Computed values

| Formula | Space group | Case | Theory | Remark | Density of states within about 0.4 eV of the Fermi level [states/eV per atom] |
|---|---|---|---|---|---|
| AgHgF6 | P-1, no. 2 | neutral mercury self-interstitial (Hg_{i}), cell size N_atoms = 32 | SOGGA11 | doubtful: the average over energy may be far from the value at the Fermi level itself, and can even change the other way | 0.246 |
| TiPt12Sn3 | P4/mmm, no. 123 | - | r2SCAN+SOC | - | 0.340 |